With HSE06, we obtain for H4NiRa in No. 63 a theoretical minimum direct band gap of 0.95 eV, a theoretical band gap including spin-orbit coupling of 0.26 eV and a theoretical smallest same-k valence-to-conduction gap with SOC of 0.94 eV.